Q: What does OFR2 give for Al4RuNiCo2 (Pmm2, #25) (remark: doubtful: it includes the strain energy of another functional's geometry)?
A: The formation enthalpy is -0.6 eV atom⁻¹.

Q: What does PET-MAD-S 1.6 (machine-learned potential) give for Sr2RuAgZn6 (C2/m)?
A: The formation enthalpy is -0.2 eV atom⁻¹.

Q: What does LDA give for Al3TeSe2 (C2/m, #12) (remark: doubtful: it includes the strain energy of another functional's geometry)?
A: The formation enthalpy is -0.6 eV atom⁻¹.

Task: estimate the PET-OMAD-S+D3(BJ) (machine-learned potential) result for Sc2S2Se (R-3m, #166).
Answer: formation enthalpy -1.9 eV atom⁻¹